Simulation summary

- Hf2 Ni1 Pt1 Si4 (Pm, no. 6): SevenNet-l3i5 (machine-learned potential) ΔE_f -0.56 eV/atom